{"compound": "the first transition state in the aqueous cleavage of the Ge-Ge bond of Ge(GeH3)(OH)2-GeH3 (a cluster model of germanium) by HF", "system": "6 further explicit waters, etchant at 1 mol/L, associative path; at this point: Ge-F forms", "method": "B3LYP-D4/C-PCM", "r(Ge–Ge_leaving) [Å]": 2.434, "modulus of the imaginary frequency ω_i [cm-1]": 53, "interatomic distance r(Ge-F) for the developing bond [Å]": 2.504, "angle between the forming bond and the leaving-group bond [°]": 80}
{"compound": "CH3CH2OH adsorbed on Ru(0001) precovered with 2.0 CH2CHCHCH2 per nm²", "system": "1.02 nm² cell", "method": "optB88-vdW//rev-vdW-DF2", "remark": "the same calculation in rev-vdW-DF2 missed its lab check on clean surfaces", "ΔE_ads (negative for stable adsorption) [eV]": -0.73}
{"compound": "calcium oxide", "space_group": "Fm-3m, cubic", "system": "in tension along [110], other stresses relaxed", "method": "RPBE", "remark": "past the first instability in r2SCAN", "Cauchy stress at 32.5% tensile strain [GPa]": 18.5, "Cauchy stress at 35% tensile strain [GPa]": 18.1}
{"compound": "amorphous InZnO_x (In/Zn = 2/1)", "system": "In atom (bonded to 5 O at 2.03 to 2.41 Å), defect-free, quenched sample 5", "method": "HSE06 on r2SCAN geometries", "remark": "such values missed their lab check, which had only other elements; a learned potential made the glass", "C_Q (e²qQ/h) of ¹¹⁵In [MHz]": -219}
{"compound": "transition state in the aqueous cleavage of the Si-Si bond of SiH(SiH3)2-SiH3 (a cluster model of silicon) by HF", "system": "no further explicit waters, etchant at 1 mol/L, direct path with no adduct; at this point: Si-F forms, Si-Si breaks and H transfer", "method": "ωB97M-V/SMD//B3LYP-D4", "Wiberg bond order between the central Si and the leaving Si": 0.40, "intrinsic atomic orbital (IAO) charge on the Si center [e]": 0.29, "IAO charge on the leaving Si [e]": 0.63, "bond order (Wiberg) of the nascent Si–F bond": 0.08}
{"compound": "monoclinic ZrO2", "space_group": "P21/c", "system": "Si on Zr's site next to a vacancy of O, charge -1, spin 1/2, on the O site with 3 Zr at a mean 2.09 Å, about C1 symmetry, nucleus: Zr with 6 O at 2.03 to 2.20 Å, 3.45 Å from the atom with the most spin", "method": "r2SCAN on HSE06 geometries", "remark": "the isotropic part lacks core polarization; in a test radical the isotropic part was over 25% off the all-electron value", "b(⁹¹Zr) (axial hf coupling, A∥ = a + 2b) [MHz]": -1.85}
{"compound": "niobium", "space_group": "Im-3m, cubic", "system": "unsupported (110) film with a thickness of 0.7 nm, made, 3 atomic layers, with 6.4 F atoms/nm² adsorbed in an ordered layer on the top face, 300 K, current along [1-1-1]", "method": "RPBE on rescaled r2SCAN geometries", "remark": "not checked against measurements", "G_ball/W [G₀/nm]": 9.28, "ballistic conductance per unit area [×10¹⁵ S/m²]": 1.02, "ballistic G/A as a fraction of the bulk value": 0.553, "conductivity relative to bulk at the same constant relaxation time": 0.405, "ballistic conductance ratio G/G_clean (same crystallographic direction)": 0.712}
{"compound": "cleavage of SiH2Cl2* into SiH2Cl* + Cl* on a CoSi2(111) slab terminated by Si and pre-covered by 3.6 CO per nm²", "system": "1.12 nm² cell", "method": "rev-vdW-DF2", "remark": "this method missed its lab check on clean surfaces' barriers", "activation energy (E_a) relative to the adsorbed reactant state [eV]": 0.82, "transition-state energy relative to the separately adsorbed products [eV]": 1.16, "transition-state level on the energy profile, with the gas-phase reactant as zero [eV]": 0.37, "ΔΔE_TS (covered − clean, each vs. gas phase) [eV]": -0.07}
{"compound": "glassy GeO2", "system": "one HF molecule, at one cell's bottleneck, in a ring of 9 Ge and 9 O atoms, centred 2.43 Å from the nearest atom of the undisturbed glass, closest contact H to O 1.75 Å", "method": "r2SCAN on r2SCAN+rVV10 geometries", "remark": "not checked against measurements; a learned potential made the glass", "overall permeation barrier along the optimal minimum-energy path (MEP) through the glass, referenced to the isolated gas species [eV]": -0.04, "percolation barrier for diffusion through the glass, measured from the deepest site [eV]": 0.48}
{"compound": "amorphous InZnO_x (In/Zn = 5/1)", "system": "In atom (bonded to 6 O at 2.03 to 2.52 Å), defect-free, quenched sample 6", "method": "r²SCAN", "remark": "such values missed their lab check, which had only other elements; a learned potential made the glass", "C_Q (e²qQ/h) of ¹¹⁵In [MHz]": -175, "EFG asymmetry parameter η": 0.42}
{"compound": "orthorhombic (Pca2_1) Hf0.5Zr0.5O2(001) ferroelectric capacitor with O-terminated IrO2(100) electrodes at zero bias", "system": "8 cation planes thick, ordered alloy, rutile IrO2 strained to fit the film, abrupt single-domain model, polarization counted from cubic fluorite, with 1/2 N added for each outermost cation at its top interface, at the top electrode", "method": "LDA on r2SCAN+rVV10 geometries", "remark": "the same calculation in r2SCAN+rVV10 missed its lab check; an electrode reconstructed; includes any change in the interface's bonding", "change in electron barrier height on polarisation reversal (pointing away from the electrode minus towards it) [eV]": 0.21}
{"compound": "iridium", "space_group": "Fm-3m, cubic", "system": "C_i-F_Ir defect pair (F off-center), 108-site supercell, 1.36 Å apart, sharing 4 host neighbours, C beside 4 Ir, F beside 12 Ir", "method": "r²SCAN", "change in relaxation volume upon pair formation [Å3]": -3.4, "max. displacement of a matrix atom [Å]": 0.06, "net Bader charge of carbon [e]": 0.18, "shortest C-Ir interatomic distance [Å]": 2.06, "net Bader charge of fluorine [e]": -0.73, "shortest F-Ir interatomic distance [Å]": 2.65}
{"compound": "tantalum nitride", "space_group": "P-62m, hexagonal", "system": "I at a vacancy trap on the Ta sublattice, the lowest of the inequivalent Ta sites, I next to 3 N and 1 Ta, including the vacancy's formation, I taken from HI with release of H2, removed Ta referred to the pure element", "method": "r²SCAN", "remark": "not checked against measurements", "solution energy without ZPE correction [eV]": 8.42, "solution energy E_sol including zero-point energy [eV]": 8.43}
{"compound": "magnesium oxide", "system": "Cu_i, charge +2, 1 unpaired electron, no free-carrier scattering, 1e20 defects/cm³", "method": "r2SCAN + T-matrix and Boltzmann transport", "remark": "this method missed its lab check on dopants that give free carriers; the defect's scattering is probably a little low; leaves out scattering by the defect's spin or reorientation", "average rate of phonon scattering by defects at 2 THz [ns⁻¹]": 320, "average rate of phonon scattering by defects at 3 THz [ns⁻¹]": 290, "average rate of phonon scattering by defects at 4 THz [ns⁻¹]": 330, "average rate of phonon scattering by defects at 6 THz [ns⁻¹]": 240, "average rate of phonon scattering by defects at 8 THz [ns⁻¹]": 220, "average rate of phonon scattering by defects at 12 THz [ns⁻¹]": 280}
{"compound": "bare AlN(10-10) surface", "system": "C atom (in C4H10AlO; bonded to 3 H and C; one of 2 alike) of reacted AlMe2(OiPr) (split into C4H10AlO (on Al and N) and CH3 (on Al)), coverage 0.59 per nm²", "method": "r2SCAN ΔSCF on r2SCAN+rVV10 geometries", "remark": "not checked against measurements; other products may be lower", "C 1s core-level shift (CLS) referenced to the C atom with 3 H and one C as neighbors in an isolated AlMe2(OiPr) molecule [eV]": -0.53, "initial-state part of the C 1s shift (relative to C bonded to 3 H and C in gaseous AlMe2(OiPr)) [eV]": 0.52, "final-state shift ΔE_f of the C 1s level relative to C bonded to 3 H and C in gaseous Me2Al(O-i-Pr) [eV]": -1.05}
{"compound": "RuAl(110) slab with one Nb atom substituted at the Al site 4.2 Å below its Al/Ru-terminated surface", "method": "RPBE on rescaled rev-vdW-DF2 geometries", "remark": "the same calculation in rev-vdW-DF2 missed its lab check on pure metals", "substitution energy of Nb for Al relative to bulk Nb and bulk Al [eV]": -0.18}